With r2SCAN + spin-orbit coupling, we obtain for electrons in SrNb2V2O11 (strontium niobium vanadium oxide) (space group Cm) a maximum power factor divided by relaxation time at 300 K with a Seebeck coefficient magnitude of at least 100 μV/K of 7.5 ×10¹⁰ W/(m K² s).
With HSE06 + spin-orbit coupling, we obtain for holes in K3BaCu7S6 (space group C2/m) a maximum S²σ/τ at 300 K of 9.9 ×10¹⁰ W/(m K² s), a maximum S²σ/τ at 600 K of 22 ×10¹⁰ W/(m K² s) and a maximum S²σ/τ at 900 K of 31 ×10¹⁰ W/(m K² s).
With HSE06 + spin-orbit coupling, we obtain for holes in ZrW2O8 (space group P-3m1) a maximum S²σ/τ at 300 K of 26 ×10¹⁰ W/(m K² s), a maximum S²σ/τ at 600 K of 32 ×10¹⁰ W/(m K² s) and a maximum S²σ/τ at 900 K of 33 ×10¹⁰ W/(m K² s).
With r2SCAN + spin-orbit coupling, we obtain for electrons in PtSiS (space group Pca21) a maximum S²σ/τ at 300 K of 8.4 ×10¹⁰ W/(m K² s), a maximum S²σ/τ at 600 K of 24 ×10¹⁰ W/(m K² s) and a maximum S²σ/τ at 900 K of 42 ×10¹⁰ W/(m K² s).
With r2SCAN + spin-orbit coupling, we obtain for electrons in GeSbS (space group Pnna) a maximum S²σ/τ at 300 K of 14 ×10¹⁰ W/(m K² s), a maximum S²σ/τ at 600 K of 34 ×10¹⁰ W/(m K² s) and a maximum S²σ/τ at 900 K of 46 ×10¹⁰ W/(m K² s).
Calculations on electrons in ZrSnO4 (zirconium tin oxide) (space group I-4m2) with r2SCAN + spin-orbit coupling yield a maximum S²σ/τ at 300 K of 2.9 ×10¹⁰ W/(m K² s), a maximum S²σ/τ at 600 K of 7.9 ×10¹⁰ W/(m K² s) and a maximum S²σ/τ at 900 K of 14 ×10¹⁰ W/(m K² s).
With HSE06 + spin-orbit coupling, we obtain for electrons in CdZnSn2As4 (cadmium zinc tin arsenide) (space group I-4) a maximum power factor divided by relaxation time at 900 K with a Seebeck coefficient magnitude of at least 100 μV/K of 3.9 ×10¹⁰ W/(m K² s).
With r2SCAN + spin-orbit coupling, we obtain for holes in CuNbF6 (copper niobium fluoride) (space group Fm-3m) (remark: The undoped crystal's own electrons and holes change the coefficient by 10 μV/K or more up to 10¹⁹ per cm³ at 600 K and up to 10²⁰ at 900 K, and the second set's often at heavier doping and lower temperature too. Those values hang on the gap, and on giving electrons and holes the same relaxation time. r2SCAN usually makes a gap too narrow. HSE06 gives these bands a gap of 1.89 eV) a maximum S²σ/τ at 300 K of 34 ×10¹⁰ W/(m K² s), a maximum S²σ/τ at 600 K of 31 ×10¹⁰ W/(m K² s) and a maximum S²σ/τ at 900 K of 25 ×10¹⁰ W/(m K² s).
With HSE06 + spin-orbit coupling, we obtain for holes in CuHgInTe3 (copper mercury indium telluride) (space group Cm) a maximum power factor divided by relaxation time at 300 K with a Seebeck coefficient magnitude of at least 100 μV/K of 4.1 ×10¹⁰ W/(m K² s) and a maximum power factor divided by relaxation time at 600 K with a Seebeck coefficient magnitude of at least 100 μV/K of 15 ×10¹⁰ W/(m K² s).
With r2SCAN + spin-orbit coupling, we obtain for electrons in La3NbO7 (lanthanum niobium oxide) (space group Cmcm) a maximum S²σ/τ at 300 K of 14 ×10¹⁰ W/(m K² s), a maximum S²σ/τ at 600 K of 23 ×10¹⁰ W/(m K² s) and a maximum S²σ/τ at 900 K of 31 ×10¹⁰ W/(m K² s).
Calculations on electrons in AgBiO2 (silver bismuth oxide) (space group P21/m) with HSE06 + spin-orbit coupling yield a maximum S²σ/τ at 300 K of 3.6 ×10¹⁰ W/(m K² s), a maximum S²σ/τ at 600 K of 13 ×10¹⁰ W/(m K² s) and a maximum S²σ/τ at 900 K of 27 ×10¹⁰ W/(m K² s).
Calculations on electrons in CuH10C10P2O2I (space group C2) with HSE06 + spin-orbit coupling yield a maximum S²σ/τ at 300 K of 6.2 ×10¹⁰ W/(m K² s), a maximum S²σ/τ at 600 K of 9.2 ×10¹⁰ W/(m K² s) and a maximum S²σ/τ at 900 K of 11 ×10¹⁰ W/(m K² s).
Calculations on holes in Rb2LiAsO4 (space group Cmc21) with HSE06 + spin-orbit coupling (remark: The holes are so heavy that they may hop rather than move in bands, which the calculation assumes) yield a maximum S²σ/τ at 300 K of 12 ×10¹⁰ W/(m K² s), a maximum S²σ/τ at 600 K of 14 ×10¹⁰ W/(m K² s) and a maximum S²σ/τ at 900 K of 13 ×10¹⁰ W/(m K² s).
Calculations on electrons in Sr2MgSbAs (space group Cmc21) with r2SCAN + spin-orbit coupling yield a maximum power factor divided by relaxation time at 300 K with a Seebeck coefficient magnitude of at least 100 μV/K of 4.2 ×10¹⁰ W/(m K² s) and a maximum power factor divided by relaxation time at 600 K with a Seebeck coefficient magnitude of at least 100 μV/K of 15 ×10¹⁰ W/(m K² s).
Calculations on holes in SrYAuSe3 (strontium yttrium gold selenide) (space group P21/m) with HSE06 + spin-orbit coupling yield a maximum S²σ/τ at 300 K of 7.0 ×10¹⁰ W/(m K² s), a maximum S²σ/τ at 600 K of 14 ×10¹⁰ W/(m K² s) and a maximum S²σ/τ at 900 K of 18 ×10¹⁰ W/(m K² s).
With HSE06 + spin-orbit coupling, we obtain for holes in Zn3MoN4 (zinc molybdenum nitride) (space group Pmn21) a maximum power factor divided by relaxation time at 300 K with a Seebeck coefficient magnitude of at least 100 μV/K of 4.7 ×10¹⁰ W/(m K² s).